Formula  Symmetry  System  Theory  Remark  Result
intermetallic Cu5Sn4  Imm2, No. 44  -  r2SCAN  -  shear modulus 39 GPa; Young's modulus 103 GPa
(0001)-oriented B2Br4CdDy3FH8O2 surface  P3, No. 143  -  r2SCAN+rVV10  4f levels left out  semilocal electron affinity 3.59 eV; semilocal ionisation energy 7.77 eV
ordered Ta0.5Nb0.5  P4_2/mmc, No. 131  -  r2SCAN  -  bulk modulus 186 GPa
I2Lu2STe  P2_1/m, No. 11  -  HSE06  -  volume 40.0 Å³ per atom
potassium copper hafnium sulfide KCuHfS3  Cmcm, No. 63  -  r2SCAN  -  density 4.89 g/cm³; cohesive energy 4.81 eV/atom
(150)-oriented Al4Sb2Te3 surface  Imm2, No. 44  -  r2SCAN+rVV10  -  surface energy 0.61 J/m²
SSc2Se2  R-3m, No. 166  -  r2SCAN+rVV10  -  formation energy -1.98 eV per atom
intermetallic YNi4Zn  Cmmm, No. 65  -  r2SCAN  -  bulk modulus 151 GPa
Ba3ZnO4  Pmc21  (010) surface  r2SCAN  -  surface energy 0.52 J/m²
KSr4Ti2Ta6Ru16Sn8  I4/mmm  -  r2SCAN+rVV10  -  volume 20.2 Å³ per atom
As35Ga17In18MnSe  Pm, No. 6  -  r2SCAN+rVV10  -  largest atomic moment 4.16 μB; lead of parallel spins over the best other order -4 meV per magnetic atom
intermetallic Hf4Co7Sn4  P-43m, No. 215  -  r2SCAN  -  density 11.23 g/cm³; energy above competing phases 19 meV/atom; cohesive energy 5.14 eV/atom; states at Fermi level 0.38 per eV per atom
fluorite-type magnesium hydride  -  -  r2SCAN  -  magnetic moment 0.00 μB per atom
F2Hf2O6W  Cmm2, No. 35  -  HSE06  -  theoretical band gap 3.58 eV
corundum-type Mg4Ta2O9  P-3c1  wavelength: 653  HSE06  -  refractive index at 653 nm on HSE06's bands 1.89; birefringence at 653 nm on HSE06's bands 0.054
lanthanum niobium oxide LaNb2O6  Pmma, No. 51  -  r2SCAN  -  density 5.60 g/cm³; energy above competing phases 28 meV/atom; cohesive energy 6.95 eV/atom; states at Fermi level 0.32 per eV per atom